DFT results

Within DD-r2SCAN, Ni substituting for Zr in m-ZrO2 (net spin 2 μB at charge +2 and 1 μB at charge +1, in a metastable form at charge +2) (remark: the same atoms are lower as another defect; such values missed their lab check) is found to have an effective phonon energy ħΩ in charge state +2, along the +2/+1 configuration coordinate of 33 meV, a Franck–Condon relaxation energy in charge state +1 after a vertical transition from charge state +2 of 1.33 eV, a Huang–Rhys S of the final charge state +1 after a vertical transition at the geometry of charge state +2 of 32, an effective phonon energy ħΩ in charge state +1, along the +2/+1 configuration coordinate of 37 meV and a PL FWHM (0 K, electron capture, initial charge +2) of 0.58 eV.
S substituting for O in ordered Hf0.5Zr0.5O2 [Pc] (on the O site with 2 Hf + 1 Zr neighbours at a mean 2.11 Å, net spin 0 μB at charge +4 and 1 μB at charge +3, in a metastable form at charge +4) was studied in r2SCAN (remark: it has rearranged away from the named sites; one charge is never the lowest (negative U); such values missed their lab check), where its effective phonon energy ħΩ in charge state +4, along the +4/+3 configuration coordinate equals 46 meV, its Franck–Condon relaxation energy in charge state +3 after a vertical transition from charge state +4 equals 1.77 eV, its Huang–Rhys S of the final charge state +3 after a vertical transition at the geometry of charge state +4 equals 54, its effective phonon energy ħΩ in charge state +3, along the +4/+3 configuration coordinate equals 29 meV and its PL FWHM (0 K, electron capture, initial charge +4) equals 0.56 eV.
Within HSE06, B on Si's site next to C on N's site in beta-Si3N4 [P63/m] (on the N site with 3 Si neighbours at a mean 1.73 Å, net spin 1 μB at charge +1 and 0 μB at charge 0) (remark: such values missed their lab check) is found to have an effective phonon energy ħΩ in charge state +1, along the +1/0 configuration coordinate of 50 meV, a Franck–Condon relaxation energy in charge state 0 after a vertical transition from charge state +1 of 1.58 eV, a Huang–Rhys S of the final charge state 0 after a vertical transition at the geometry of charge state +1 of 21, an effective phonon energy ħΩ in charge state 0, along the +1/0 configuration coordinate of 71 meV and a PL FWHM (0 K, electron capture, initial charge +1) of 0.49 eV.
Within DD-r2SCAN, Al substituting for Sc in cubic Sc2O3 (on the Sc site with 6 O neighbours at a mean 2.12 Å, net spin 1 μB at charge +1 and 0 μB at charge 0, in a metastable form at charge +1) (remark: such values missed their lab check) is found to have an effective phonon energy ħΩ in charge state +1, along the +1/0 configuration coordinate of 43 meV, a Franck–Condon relaxation energy in charge state 0 after a vertical transition from charge state +1 of 1.54 eV, a Huang–Rhys S of the final charge state 0 after a vertical transition at the geometry of charge state +1 of 28, an effective phonon energy ħΩ in charge state 0, along the +1/0 configuration coordinate of 51 meV and a PL FWHM (0 K, electron capture, initial charge +1) of 0.68 eV.
Within HISS, Cd on Ti's site in tetragonal SrTiO3 [I4/mcm] (net spin 0 μB at charge 0 and 1 μB at charge -1) (remark: one charge is never the lowest (negative U); one vibration describes it poorly; depends on the cell's size; may include a distortion of the host itself; such values missed their lab check) is found to have an effective phonon energy ħΩ in charge state 0, along the 0/-1 configuration coordinate of 56 meV and an effective phonon energy ħΩ in charge state -1, along the 0/-1 configuration coordinate of 26 meV.
Within r2SCAN, Cd substituting for In in c-In2O3 (on the In site with 6 O neighbours at a mean 2.19 Å, net spin 2 μB at charge +1 and 1 μB at charge 0) (remark: the same atoms are lower as another defect; such values missed their lab check) is found to have an effective phonon energy ħΩ in charge state +1, along the +1/0 configuration coordinate of 28 meV, a Franck–Condon relaxation energy in charge state 0 after a vertical transition from charge state +1 of 0.38 eV, a Huang–Rhys S of the final charge state 0 after a vertical transition at the geometry of charge state +1 of 7.9, an effective phonon energy ħΩ in charge state 0, along the +1/0 configuration coordinate of 34 meV and a PL FWHM (0 K, electron capture, initial charge +1) of 0.35 eV.
Mg substituting for Zn complexed with a Zn-on-Ga antisite defect in ZnGaInO4 [P2/m] (with its cations ordered, net spin 1 μB at charge 0 and 0 μB at charge -1) was studied in r2SCAN (remark: such values missed their lab check), where its effective phonon energy ħΩ in charge state 0, along the 0/-1 configuration coordinate equals 27 meV, its Franck–Condon relaxation energy in charge state -1 after a vertical transition from charge state 0 equals 0.42 eV, its Huang–Rhys S of the final charge state -1 after a vertical transition at the geometry of charge state 0 equals 8.6, its effective phonon energy ħΩ in charge state -1, along the 0/-1 configuration coordinate equals 33 meV and its PL FWHM (0 K, electron capture, initial charge 0) equals 0.37 eV.
Mg substituting for Hf complexed with a vacant O site in monoclinic HfO2 [P2_1/c] (on the O site with 3 Hf neighbours at a mean 2.08 Å, net spin 1 μB at charge +1 and 0 μB at charge 0) was studied in DD-r2SCAN (remark: one charge is never the lowest (negative U); such values missed their lab check), where its effective phonon energy ħΩ in charge state +1, along the +1/0 configuration coordinate equals 29 meV, its Franck–Condon relaxation energy in charge state 0 after a vertical transition from charge state +1 equals 1.60 eV, its Huang–Rhys S of the final charge state 0 after a vertical transition at the geometry of charge state +1 equals 44, its effective phonon energy ħΩ in charge state 0, along the +1/0 configuration coordinate equals 33 meV and its PL FWHM (0 K, electron capture, initial charge +1) equals 0.59 eV.
Within r2SCAN, Li substituting for Ga complexed with Mg substituting for Ga in wurtzite GaN (net spin 2 μB at charge +1 and 1 μB at charge 0) (remark: the same atoms are lower as another defect; the spin is unsure; such values missed their lab check) is found to have an effective phonon energy ħΩ in charge state +1, along the +1/0 configuration coordinate of 36 meV, a Franck–Condon relaxation energy in charge state 0 after a vertical transition from charge state +1 of 0.90 eV, a Huang–Rhys S of the final charge state 0 after a vertical transition at the geometry of charge state +1 of 20, an effective phonon energy ħΩ in charge state 0, along the +1/0 configuration coordinate of 41 meV and a PL FWHM (0 K, electron capture, initial charge +1) of 0.49 eV.